DFT results

- LiAuH₂S₂ (Pm), at 12 GPa: r2SCAN meta-GGA theoretical lowest direct band-gap energy E_dir 1.227 eV